DFT results

Formula & Symmetry & Functional & Density [g/cc] & ΔE vs. competing phases [meV per atom] & Crystal binding energy relative to isolated atoms [eV atom⁻¹] \\
\hline
In2GeTe & I-42d & r²SCAN & 5.45 & -12 & 2.98 \\